Computed values

Ni2AgCu6Sn3 [Imm2] (at 20 GPa) was studied in WC, where its density of states within about 0.4 eV of the Fermi energy equals 0.360 states/eV per atom. Mn5Co6Si [Immm] (+1.5% biaxial strain in the (001) plane) was studied in PBEsol, where its density of states within about 0.4 eV of the Fermi energy equals 0.696 states/eV per atom, its spin polarisation in the vicinity of the Fermi level equals 72.47 %, its largest local magnetic moment (spin contribution) equals 2.728 μB and its average in-plane stress (tensile positive) equals 6.382 GPa.